Ag3BiTe4 in C2/m, neutral Bi-on-Ag antisite (site 2 of 2), 24-atom cell, from the pure elements
functional: PET-OMat-S (machine-learned potential)
formation energy: -0.24 eV

orthorhombic PbCd3SeTe3 in Pmm2, orthorhombic, neutral Se on the Te site (next to 3 Cd and 1 Pb), 32-atom supercell, elemental reference states
functional: vdW-DF3-opt2
remark: doubtful: it includes the strain energy of another functional's geometry
formation energy: -0.32 eV

monoclinic Ba2Pd6SnSb in C2/m, monoclinic, neutral vacancy on the Ba sublattice, 30-atom supercell, elemental reference states
functional: HSE06
remark: doubtful: it includes the strain energy of another functional's geometry
formation energy: 4.04 eV

BaPtBiO6 in P312, neutral H interstitial, 27-atom cell, from the pure elements
functional: PBEsol
formation energy: -1.64 eV

tetragonal MgLaAgSi2 in I-4m2, tetragonal, neutral Si on the Mg site, 25-atom supercell, elemental reference states
functional: PET-OMAD-S (machine-learned potential)
formation energy: 0.97 eV

RuTlOCl4, neutral vacancy on the Tl sublattice in a sheet, 28-atom supercell, elemental reference states
functional: rMS-RPBEl
remark: doubtful: it includes the strain energy of another functional's geometry
formation energy: 1.85 eV

Sr4BiBr5 in C2/m, neutral Br vacancy (site 3 of 3), 30-atom cell, from the pure elements
functional: AM05
remark: doubtful: it includes the strain energy of another functional's geometry
formation energy: 4.98 eV

RbKMg2Bi2 in P4mm, neutral K-on-Rb antisite, 24-atom cell, from the pure elements
functional: LDA
remark: doubtful: it includes the strain energy of another functional's geometry
formation energy: 0.05 eV

orthorhombic Fe2Co5Si in Pbam, orthorhombic, neutral Co on the Si site, 32-atom supercell, elemental reference states
functional: r2SCAN
formation energy: 1.01 eV

tetragonal RhPd2Cu5 in I4/mmm, tetragonal, neutral Rh on the Pd site, 32-atom supercell, elemental reference states
functional: vdW-DF3-opt1
remark: doubtful: it includes the strain energy of another functional's geometry
formation energy: 0.58 eV

rhombohedral Au2Ni3Sn2 in R-3m, rhombohedral, neutral Ni on the Au site, 28-atom supercell, elemental reference states
functional: PBEsol
formation energy: 0.36 eV

tetragonal Y5Bi4S in I4/m, tetragonal, neutral S on the Bi site, 30-atom supercell, elemental reference states
functional: LDA
remark: doubtful: it includes the strain energy of another functional's geometry
formation energy: -1.69 eV

orthorhombic TiMo2TaSi4 in Pmm2, orthorhombic, neutral vacancy on the Si sublattice (next to 2 Mo, 6 Si, 2 Ta and 2 Ti), 32-atom supercell, elemental reference states
functional: HSE06
remark: doubtful: it includes the strain energy of another functional's geometry
formation energy: 2.13 eV

trigonal LaCuCdAs2 in P3m1, trigonal, neutral vacancy on the As sublattice (4-fold site), 45-atom supercell, elemental reference states
functional: HSE06
remark: doubtful: it includes the strain energy of another functional's geometry
formation energy: 3.01 eV

orthorhombic HgZn2S3 in Pmm2, orthorhombic, neutral vacancy on the Zn sublattice (site 1 of 3), 48-atom supercell, elemental reference states
functional: WC
formation energy: 3.41 eV

PdNi7 in Fm-3m, neutral Ni-on-Pd antisite, 32-atom cell, Ni-rich
functional: r2SCAN
formation energy: 0.06 eV